C [Fd-3m, no. 227], In<sub>C</sub>, charge state -1 by r²SCAN (remark: such values missed their lab check) => average change in carbon 1s binding energy from its perfect-crystal value for 4 atoms 1.9 Å from the defect center (initial-state approximation) -2.92 eV, average change in carbon 1s binding energy from its perfect-crystal value for 11 atoms 2.6 Å from the defect center (initial-state approximation) -0.78 eV, average change in carbon 1s binding energy from its perfect-crystal value for 3 atoms 3.9 Å from the defect center (initial-state approximation) -0.78 eV
4H-SiC, Cl<sub>C</sub>-N<sub>C</sub>, 4H host, defect of charge 0 at the C site having 4 Si atoms between 1.88 and 1.90 Å away by r²SCAN (remark: such values missed their lab check) => initial-state C 1s BE shift vs. pristine bulk (one atom, 2.6 Å from defect center) 0.23 eV, initial-state C 1s BE shift vs. pristine bulk (one atom, 2.7 Å from defect center) 0.35 eV, initial-state C 1s BE shift vs. pristine bulk (one atom, 3.2 Å from defect center) 0.48 eV, carbon 1s initial-state core-level shift (CLS) in binding energy with respect to the pristine crystal, for the one atom with the lower value among 2 inequivalent types 3.4 Å from the center of the defect 0.08 eV, initial-state chemical shift of the carbon 1s binding energy, referenced to the perfect lattice, for the atom with the higher value of 2 distinct kinds lying 3.4 Å from the centre of the defect 0.40 eV, initial-state C 1s BE shift vs. pristine bulk (one atom, 3.5 Å from defect center) 0.31 eV